Calculated properties

transition-state theory on r2SCAN+rVV10 (no better than guessing on published processes) run on bare Si(100), with buckled dimers (p(2×2)) versus amorphous Si2N2O with 1.7 NH2, 3.4 OH and 3.4 NH per nm², initial uptake of SnCl4 with no inhibitor, precursor partial pressure 10 Pa (remark: this method missed its lab check on sticking probabilities; first steps on ideal surfaces, not a film's selectivity; one patch of a glass that a learned potential made; the slab has a lower form; this approach missed its lab check on selectivity; uptake on Si2N2O may be too high; uptake on bare Si may be too high) finished: log10 of the uptake rate on bare Si over that on Si2N2O (250 °C) = 2.0, log10 of the uptake rate on bare Si over that on Si2N2O (400 °C) = 2.0, log10 of the uptake rate on bare Si over that on Si2N2O (550 °C) = 2.3